* clean Cu(111), one impact of a neutral 25 eV Ne atom, incident along the normal, on a line that passes 0.71 Å from Cu at the top and 1.90 Å from Cu at the top, slab at 0 K, depths below the host's highest atom, negative above it: r2SCAN molecular dynamics (remark: the pseudopotentials make the closest collision's repulsion too low; one trajectory, not a mean) potential energy change ΔV at 36.7 fs along the trajectory 7.05 eV, potential energy change ΔV at 44.2 fs along the trajectory 6.79 eV, potential energy change ΔV at 51.3 fs along the trajectory 6.61 eV, potential energy change ΔV at 65 fs along the trajectory 8.29 eV, potential energy change ΔV at 71.9 fs along the trajectory 8.97 eV, potential energy change ΔV at 114.7 fs along the trajectory 10.66 eV
* Si3N4 (amorphous, with F and NH, rearranged), one impact of a neutral 25 eV H atom, incident along the normal, on a line that passes 1.77 Å from H 0.7 Å above the top and 1.30 Å from N at the top, slab at 0 K, depths below the host's highest atom, negative above it: r2SCAN molecular dynamics (remark: the total energy wasn't well conserved; one trajectory, not a mean; a learned potential made the glass) potential energy change ΔV at 5.7 fs along the trajectory 15.58 eV, potential energy change ΔV at 6.2 fs along the trajectory 12.86 eV, potential energy change ΔV at 18 fs along the trajectory 1.18 eV, potential energy change ΔV at 31 fs along the trajectory 1.96 eV, potential energy change ΔV at 44.4 fs along the trajectory 2.60 eV, potential energy change ΔV at 58.4 fs along the trajectory 3.16 eV
* hydroxylated monoclinic HfO2(-111), with 2.3 terminal OH and 2.3 bridging OH per nm², then modified (OH replaced by Cl: 0.8 per nm²), recoil ejection of Hf from the surface, kick along the outward normal to the Hf atom, which has 6 Hf-O and 1 Hf-Cl bonds to the surface and lies 1.91 Å below the highest atom, 1.31 nm² cell at 0 K, one trajectory after a recoil of 23.75 eV: r2SCAN molecular dynamics potential energy change ΔV at 10.3 fs along the trajectory 1.79 eV, potential energy change ΔV at 20.8 fs along the trajectory 4.46 eV, potential energy change ΔV at 32.8 fs along the trajectory 7.11 eV, potential energy change ΔV at 46.3 fs along the trajectory 9.97 eV, potential energy change ΔV at 64.3 fs along the trajectory 13.05 eV, potential energy change ΔV at 86.8 fs along the trajectory 14.23 eV
* initially bare Si(100), with buckled dimers (p(2×2)), after adding 13.5 F per nm², one impact of a neutral 25 eV Ne atom, incident along the normal, aimed at a point 0.1 Å from the highest Si atom, on a line that passes 1.30 Å from F 0.8 Å above the top and 1.50 Å from F 0.6 Å above the top, slab at 0 K, depths below the host's highest atom, negative above it: r2SCAN molecular dynamics (remark: one trajectory, not a mean) potential energy change ΔV at 34.4 fs along the trajectory 8.08 eV, potential energy change ΔV at 43.4 fs along the trajectory 6.83 eV, potential energy change ΔV at 52.3 fs along the trajectory 9.53 eV, potential energy change ΔV at 61.2 fs along the trajectory 12.99 eV, potential energy change ΔV at 70.1 fs along the trajectory 14.02 eV, potential energy change ΔV at 110.9 fs along the trajectory 13.17 eV
* clean W(100), one impact of a neutral 25 eV He atom, incident along the normal, on a line that passes 1.45 Å from W at the top and 1.35 Å from W 1.5 Å below the top, slab at 0 K, depths below the host's highest atom, negative above it: r2SCAN molecular dynamics (remark: the total energy wasn't well conserved; one trajectory, not a mean) potential energy change ΔV at 12.1 fs along the trajectory 6.64 eV, potential energy change ΔV at 14.4 fs along the trajectory 8.52 eV, potential energy change ΔV at 25.6 fs along the trajectory 19.35 eV, potential energy change ΔV at 56.6 fs along the trajectory 12.57 eV, potential energy change ΔV at 134.8 fs along the trajectory 12.86 eV, potential energy change ΔV at 258.9 fs along the trajectory 13.36 eV